Calculated properties

At the HSE06 + SOC level, conduction electrons in ordered AlSb0.125As0.875 [F-43m] shows a Seebeck coefficient at room temperature and a carrier concentration of 1e+18 cm⁻³ of -323 μV K⁻¹, a Seebeck coefficient at room temperature and a carrier concentration of 1e+19 cm⁻³ of -145 μV K⁻¹ and a Seebeck coefficient at room temperature and a carrier concentration of 1e+20 cm⁻³ of -48 μV K⁻¹.
According to HSE06, valence-band holes in AsNdPd [P63/mmc] has a Seebeck coefficient at room temperature and a carrier concentration of 1e+18 cm⁻³ of -12 μV K⁻¹, a Seebeck coefficient at room temperature and a carrier concentration of 1e+19 cm⁻³ of -12 μV K⁻¹, a Seebeck coefficient at room temperature and a carrier concentration of 1e+20 cm⁻³ of -10 μV K⁻¹ and a Seebeck coefficient at room temperature and a carrier concentration of 1e+21 cm⁻³ of 11 μV K⁻¹.
According to HSE06 + SOC, valence-band holes in AlCu2GaTe4 [I-42m] has a Seebeck coefficient at room temperature and a carrier concentration of 1e+18 cm⁻³ of 419 μV K⁻¹, a Seebeck coefficient at room temperature and a carrier concentration of 1e+19 cm⁻³ of 237 μV K⁻¹, a Seebeck coefficient at room temperature and a carrier concentration of 1e+20 cm⁻³ of 92 μV K⁻¹ and a Seebeck coefficient at room temperature and a carrier concentration of 1e+21 cm⁻³ of 31 μV K⁻¹.
According to r2SCAN + SOC, conduction electrons in CsNdTe2 [R-3m] has a Seebeck coefficient at room temperature and a carrier concentration of 1e+18 cm⁻³ of -520 μV K⁻¹, a Seebeck coefficient at room temperature and a carrier concentration of 1e+19 cm⁻³ of -324 μV K⁻¹, a Seebeck coefficient at room temperature and a carrier concentration of 1e+20 cm⁻³ of -144 μV K⁻¹ and a Seebeck coefficient at room temperature and a carrier concentration of 1e+21 cm⁻³ of -41 μV K⁻¹.
According to HSE06 + SOC, valence-band holes in ordered Mg0.5Cd0.5Se [Pmc21] has a Seebeck coefficient at room temperature and a carrier concentration of 1e+18 cm⁻³ of 549 μV K⁻¹, a Seebeck coefficient at room temperature and a carrier concentration of 1e+19 cm⁻³ of 353 μV K⁻¹, a Seebeck coefficient at room temperature and a carrier concentration of 1e+20 cm⁻³ of 174 μV K⁻¹ and a Seebeck coefficient at room temperature and a carrier concentration of 1e+21 cm⁻³ of 50 μV K⁻¹.
At the r2SCAN + SOC level, electrons in Ba4TeSe3 [Pmmm] shows a Seebeck coefficient at room temperature and a carrier concentration of 1e+18 cm⁻³ of -496 μV K⁻¹, a Seebeck coefficient at room temperature and a carrier concentration of 1e+19 cm⁻³ of -301 μV K⁻¹, a Seebeck coefficient at room temperature and a carrier concentration of 1e+20 cm⁻³ of -125 μV K⁻¹ and a Seebeck coefficient at room temperature and a carrier concentration of 1e+21 cm⁻³ of -32 μV K⁻¹.
At the HSE06 + SOC level, electrons in K4BeP2 [R-3m] shows a Seebeck coefficient at room temperature and a carrier concentration of 1e+18 cm⁻³ of -346 μV K⁻¹, a Seebeck coefficient at room temperature and a carrier concentration of 1e+19 cm⁻³ of -162 μV K⁻¹ and a Seebeck coefficient at room temperature and a carrier concentration of 1e+20 cm⁻³ of -45 μV K⁻¹.
According to HSE06 + SOC, valence-band holes in Ag2CdS2Se2Si [Fmm2] has a Seebeck coefficient at room temperature and a carrier concentration of 1e+18 cm⁻³ of 542 μV K⁻¹, a Seebeck coefficient at room temperature and a carrier concentration of 1e+19 cm⁻³ of 346 μV K⁻¹, a Seebeck coefficient at room temperature and a carrier concentration of 1e+20 cm⁻³ of 168 μV K⁻¹ and a Seebeck coefficient at room temperature and a carrier concentration of 1e+21 cm⁻³ of 55 μV K⁻¹.
At the r2SCAN + SOC level, holes in Sr3GeO [Imma] (remark: The undoped crystal's own electrons and holes change the coefficient by 10 μV/K or more up to 10¹⁸ per cm³ at 600 K and up to 10¹⁹ at 900 K, and the second set's often at heavier doping and lower temperature too. Those values hang on the gap, and on giving electrons and holes the same relaxation time. r2SCAN usually makes a gap too narrow. HSE06 gives these bands a gap of 0.56 eV) shows a Seebeck coefficient at room temperature and a carrier concentration of 1e+18 cm⁻³ of 322 μV K⁻¹, a Seebeck coefficient at room temperature and a carrier concentration of 1e+19 cm⁻³ of 168 μV K⁻¹, a Seebeck coefficient at room temperature and a carrier concentration of 1e+20 cm⁻³ of 77 μV K⁻¹ and a Seebeck coefficient at room temperature and a carrier concentration of 1e+21 cm⁻³ of 25 μV K⁻¹.
According to r2SCAN + SOC, holes in AgInS2 [Pna21] (remark: The undoped crystal's own electrons and holes change the coefficient by 10 μV/K or more up to 10¹⁸ per cm³ at 900 K, and the second set's often at heavier doping and lower temperature too. Those values hang on the gap, and on giving electrons and holes the same relaxation time. r2SCAN usually makes a gap too narrow. HSE06 gives these bands a gap of 1.61 eV) has a Seebeck coefficient at room temperature and a carrier concentration of 1e+18 cm⁻³ of 534 μV K⁻¹, a Seebeck coefficient at room temperature and a carrier concentration of 1e+19 cm⁻³ of 341 μV K⁻¹, a Seebeck coefficient at room temperature and a carrier concentration of 1e+20 cm⁻³ of 179 μV K⁻¹ and a Seebeck coefficient at room temperature and a carrier concentration of 1e+21 cm⁻³ of 75 μV K⁻¹.
At the HSE06 + SOC level, valence-band holes in Ag2Ge3Li3 [Pn-3m] shows a Seebeck coefficient at room temperature and a carrier concentration of 1e+18 cm⁻³ of -22 μV K⁻¹, a Seebeck coefficient at room temperature and a carrier concentration of 1e+19 cm⁻³ of -22 μV K⁻¹, a Seebeck coefficient at room temperature and a carrier concentration of 1e+20 cm⁻³ of -19 μV K⁻¹ and a Seebeck coefficient at room temperature and a carrier concentration of 1e+21 cm⁻³ of 14 μV K⁻¹.
According to r2SCAN + SOC, electrons in C5H12CuIN2S [P-1] has a Seebeck coefficient at room temperature and a carrier concentration of 1e+18 cm⁻³ of -643 μV K⁻¹, a Seebeck coefficient at room temperature and a carrier concentration of 1e+19 cm⁻³ of -445 μV K⁻¹, a Seebeck coefficient at room temperature and a carrier concentration of 1e+20 cm⁻³ of -252 μV K⁻¹ and a Seebeck coefficient at room temperature and a carrier concentration of 1e+21 cm⁻³ of -76 μV K⁻¹.